Simulation summary

We ran PBEsol on MgZnCd2STe3 (Pm) and found that its average volume per atom is 29.6 Å3/atom.